Simulation summary

[optB88-vdW//rev-vdW-DF2] CH3CHCH2_ads on tungsten (110) (remark: the same calculation in rev-vdW-DF2 missed its lab check on binding energies): Gibbs adsorption energy within the harmonic approximation at 200 °C and 10 Pa = -0.41 eV, Gibbs adsorption energy within the harmonic approximation at 300 °C and 10 Pa = -0.13 eV, Gibbs adsorption energy within the harmonic approximation at 400 °C and 10 Pa = 0.14 eV
[r2SCAN+rVV10//rev-vdW-DF2] SiHF3 on Si-terminated NbSi2(10-12) (remark: the same calculation in rev-vdW-DF2 missed its lab check on binding energies; some starts fell apart, so it may be short-lived): Gibbs adsorption energy within the harmonic approximation at 200 °C and 10 Pa = 0.84 eV, Gibbs adsorption energy within the harmonic approximation at 300 °C and 10 Pa = 1.05 eV, Gibbs adsorption energy within the harmonic approximation at 400 °C and 10 Pa = 1.26 eV
[optB88-vdW//rev-vdW-DF2] MoBr4 adsorbed on Mo(110) (remark: the same calculation in rev-vdW-DF2 missed its lab check on binding energies; some starts fell apart, so it may be short-lived): Gibbs adsorption energy within the harmonic approximation at 200 °C and 10 Pa = -4.79 eV, Gibbs adsorption energy within the harmonic approximation at 300 °C and 10 Pa = -4.50 eV, Gibbs adsorption energy within the harmonic approximation at 400 °C and 10 Pa = -4.22 eV
[optB88-vdW//rev-vdW-DF2] SiF2 on Si-terminated CoSi2(111) (remark: the same calculation in rev-vdW-DF2 missed its lab check on binding energies): Gibbs adsorption energy within the harmonic approximation at 200 °C and 10 Pa = -0.64 eV, Gibbs adsorption energy within the harmonic approximation at 300 °C and 10 Pa = -0.39 eV, Gibbs adsorption energy within the harmonic approximation at 400 °C and 10 Pa = -0.14 eV
[r2SCAN+rVV10//rev-vdW-DF2] H2_ads on iridium (111) (remark: the same calculation in rev-vdW-DF2 missed its lab check on binding energies): Gibbs adsorption energy within the harmonic approximation at 200 °C and 10 Pa = 0.59 eV, Gibbs adsorption energy within the harmonic approximation at 300 °C and 10 Pa = 0.71 eV, Gibbs adsorption energy within the harmonic approximation at 400 °C and 10 Pa = 0.83 eV
[rev-vdW-DF2] C2H6 on the Si/Ti-terminated (0001) surface of Ti5Si3 (remark: this method missed its lab check on binding energies; the program warned about an electronic state): Gibbs adsorption energy within the harmonic approximation at 200 °C and 10 Pa = 0.68 eV, Gibbs adsorption energy within the harmonic approximation at 300 °C and 10 Pa = 0.89 eV, Gibbs adsorption energy within the harmonic approximation at 400 °C and 10 Pa = 1.10 eV
[rev-vdW-DF2] cyclo[C(CH2CH3)CH2CH2CH2CH] adsorbed on Ru(0001) (remark: this method missed its lab check on binding energies): Gibbs adsorption energy within the harmonic approximation at 200 °C and 10 Pa = -0.29 eV, Gibbs adsorption energy within the harmonic approximation at 300 °C and 10 Pa = -0.01 eV, Gibbs adsorption energy within the harmonic approximation at 400 °C and 10 Pa = 0.28 eV
[r2SCAN+rVV10//rev-vdW-DF2] N2H4/Rh(111) adsorption system (remark: the same calculation in rev-vdW-DF2 missed its lab check on binding energies; the slab's lower magnetic state isn't used): Gibbs adsorption energy within the harmonic approximation at 200 °C and 10 Pa = -0.48 eV, Gibbs adsorption energy within the harmonic approximation at 300 °C and 10 Pa = -0.23 eV, Gibbs adsorption energy within the harmonic approximation at 400 °C and 10 Pa = 0.02 eV
[rev-vdW-DF2] (CH3)3CNH2_ads on cobalt (0001) (remark: this method missed its lab check on binding energies): Gibbs adsorption energy within the harmonic approximation at 200 °C and 10 Pa = 0.17 eV, Gibbs adsorption energy within the harmonic approximation at 300 °C and 10 Pa = 0.43 eV, Gibbs adsorption energy within the harmonic approximation at 400 °C and 10 Pa = 0.69 eV
[optB88-vdW//rev-vdW-DF2] CH3CCH adsorbed on Al-terminated Al3Ta(110) (remark: the same calculation in rev-vdW-DF2 missed its lab check on binding energies): Gibbs adsorption energy within the harmonic approximation at 200 °C and 10 Pa = -0.37 eV, Gibbs adsorption energy within the harmonic approximation at 300 °C and 10 Pa = -0.10 eV, Gibbs adsorption energy within the harmonic approximation at 400 °C and 10 Pa = 0.16 eV
[rev-vdW-DF2] cyclo[C(CH3)(SiI3)CHCHCHCH] adsorbed on Si-terminated PtSi(011) (axes b < a < c) (remark: this method missed its lab check on binding energies): Gibbs adsorption energy within the harmonic approximation at 200 °C and 10 Pa = -0.29 eV, Gibbs adsorption energy within the harmonic approximation at 300 °C and 10 Pa = 0.04 eV, Gibbs adsorption energy within the harmonic approximation at 400 °C and 10 Pa = 0.36 eV
[r2SCAN+rVV10//rev-vdW-DF2] CH2CO_ads on nickel (111) (remark: the same calculation in rev-vdW-DF2 missed its lab check on binding energies): Gibbs adsorption energy within the harmonic approximation at 200 °C and 10 Pa = -0.35 eV, Gibbs adsorption energy within the harmonic approximation at 300 °C and 10 Pa = -0.08 eV, Gibbs adsorption energy within the harmonic approximation at 400 °C and 10 Pa = 0.18 eV